Ag1 O5 V2 [P$\bar{1}$, triclinic]
functional: r²SCAN+U
remark: the magnetic order is undecided
maximum on-site magnetic moment: 0.68 μB
magnetization: 0.12 T
magnetic energy difference ΔE = E$_{other}$ − E$_{FM}$ (lowest-energy other order): 0.0 meV per magnetic atom

N2 Re1 Zr1 [Pnma, orthorhombic]
functional: PBEsol
ΔH$_{f}$: -0.91 eV/atom